Calculated properties

1. amorphous InGaZnO4, Zn atom (bonded to 4 O at 1.92 to 2.00 Å), defect-free, quenched sample 1: r²SCAN with semicore states (remark: such values missed their lab check; a learned potential made the glass) electric quadrupole interaction constant C_Q(⁶⁷Zn) 32.1 MHz
2. amorphous In-Ga-Zn oxide (In:Ga:Zn = 5:1:6), Zn atom (bonded to 4 O; 3.19 Å from the defect) (the lower in coupling of 2 such) at an O vacancy holding two H (charge 0; as two H on metals; the missing O was bonded to 2 In and 1 Ga; nearest metals Ga at 1.8 Å, In at 2.1 Å, Zn at 3.0 Å, In at 3.2 Å and Zn at 3.4 Å): r²SCAN (remark: such values missed their lab check; a learned potential made the glass; includes a lasting rearrangement of the glass) electric quadrupole interaction constant C_Q(⁶⁷Zn) -22.9 MHz, electric-field-gradient (EFG) asymmetry η 0.10
3. amorphous In-Zn oxide (In:Zn = 1:2), Zn atom (bonded to 4 O; to 5 O without the defect; 2.33 Å from the defect) at interstitial H (charge -1; as H on metal; nearest metals Zn at 1.6 Å, Zn at 1.8 Å, Zn at 2.3 Å, Zn at 3.1 Å and In at 3.3 Å): LAK on r²SCAN geometries (remark: such values missed their lab check; a learned potential made the glass; usually not the lowest form at this charge; includes a lasting rearrangement of the glass) electric quadrupole interaction constant C_Q(⁶⁷Zn) 18.2 MHz